Simulation summary

| Compound | Space group | System | Theory | Calculated band gap Eg [eV] |
|---|---|---|---|---|
| ZnMgSe2 | Cm | Pm order | r2SCAN0 | 3.73 |
| CdSbO2F | No. 11 | -2% uniaxial strain along [010] | DFT (LDA) | 1.98 |
| C10H8As3O6V | No. 5 | - | r2SCAN+D3(BJ) | 1.89 |
| NbAl8 | I4/mmm | - | HISS | 0.00 |